Calculations on Al₅AsGaN₅ in P1 (+2.4% biaxial strain parallel to (001)) with HSE06 yield a maximum distance from N to its first-shell neighbors of 2.079 Å and an ε⊥ (normal to the (001) plane) of -1.929 %.
Calculations on N₅Ta₂W₃ in Amm2 with r²SCAN yield a maximum distance from N to its first-shell neighbors of 2.236 Å.
Calculations on C₂₄H₁₀F₂₄N₁₀Rh₂ in P1̄ with rVV10 yield a maximum distance from N to its first-shell neighbors of 1.359 Å.
With r²SCAN, we obtain for Sc8C2N2Se3S in C2/m (-1.5% biaxial strain in the (001) plane) a maximum distance from N to its first-shell neighbors of 2.334 Å and an ε⊥ (normal to the (001) plane) of 0.808 %.
With HSE06+D3, we obtain for beta-acetonitrile (C₂H₃N) (at 3 gigapascals) a maximum distance from N to its first-shell neighbors of 1.154 Å and a relative change in volume ΔV/V0 of -16.40 %.
With r²SCAN, we obtain for Hg₃N₄W in I4̄2m (-1% uniaxial deformation along [001]) (remark: doubtful: a label or description may not fit the structure that was computed) a maximum distance from N to its first-shell neighbors of 1.881 Å.
Calculations on N₃Nb₂Ta in Immm (at 6 gigapascals) with r²SCAN yield a maximum distance from N to its first-shell neighbors of 2.261 Å and a relative change in volume ΔV/V0 of -1.819 %.
Calculations on C₃H₅N₉ in P1̄ (+2% biaxial strain parallel to (001)) with HSE06+D3 yield a maximum distance from N to its first-shell neighbors of 1.438 Å and an ε⊥ (normal to the (001) plane) of -1.731 %.
Calculations on N₂O in Pnma with HSE06+D3 yield a maximum distance from N to its first-shell neighbors of 1.187 Å.
Calculations on N₃Zr₄ in Cmmm (+1.2% biaxial strain parallel to (001)) with r²SCAN yield a maximum distance from N to its first-shell neighbors of 2.320 Å and an ε⊥ (normal to the (001) plane) of -0.801 %.
With r²SCAN, we obtain for N₂Sr₃ in C2/m (-1.5% uniaxial deformation along [100]) a maximum distance from N to its first-shell neighbors of 2.979 Å and a mean strain normal to the load axis of 0.607 %.
Calculations on C₆H₈N₂O₂ in P2₁/c (+2.4% biaxial strain parallel to (001)) with r2SCAN+D3(BJ) yield a maximum distance from N to its first-shell neighbors of 1.372 Å.
Calculations on AlB₂N₃ in C2/m (at 0.5 gigapascals) with r2SCAN+rVV10 yield a maximum distance from N to its first-shell neighbors of 1.515 Å and a relative change in volume ΔV/V0 of -1.339 %.
With HSE06+D3, we obtain for C₉H₉NO₂ in P1̄ (+2.4% biaxial strain parallel to (001)) a maximum distance from N to its first-shell neighbors of 1.024 Å and an ε⊥ (normal to the (001) plane) of -1.989 %.
With HSE06+D3, we obtain for C₅H₄N₂O₂ in P2₁/m (-3% uniaxial deformation along [010]) a maximum distance from N to its first-shell neighbors of 1.332 Å and a mean strain normal to the load axis of 0.041 %.
With r²SCAN, we obtain for Mg₄Mo₃N₈W in Imm2 a maximum distance from N to its first-shell neighbors of 2.153 Å.